{"compound": "half-Heusler TiNiGe", "space_group": "F-43m", "method": "DFT-r2SCAN", "density [g/cm³]": 6.71, "energy above competing phases [meV/atom]": -140, "cohesive energy [eV/atom]": 5.15, "measured": "TiNiGe (NiTiSi type, Pnma): density 7.11 g/cm³ (293 K, X-ray density, X-ray diffraction)"}